RPBE run on KLaHfTiO6 [F-43m, no. 216] finished: calculated band-gap energy = 2.43 eV
PBEsol run on Mg2OsH6 [Fm-3m, no. 225], +3% biaxial strain in the (111) plane finished: calculated band-gap energy = 3.15 eV
GW (G₀W₀@LDA) run on Ga2AlPAs2 [P3m1, no. 156], -1.2% uniaxial strain along [0001] finished: calculated band-gap energy = 1.20 eV
PBEsol run on Cd2HgTe3 [I-4m2, no. 119], -2.4% biaxial strain in the (001) plane (remark: doubtful: the gap is so narrow that the bands may be crossed or inverted) finished: calculated band-gap energy = 0.09 eV